Simulation summary

Task: estimate the PET-MAD (a learned potential) result for O adsorbed on monolayer Pt on Ir(111) after exposure to 3 L of O₂ at 400 K.
Answer: adsorption energy of the last O atoms added -1.02 eV and average O adsorption energy -1.41 eV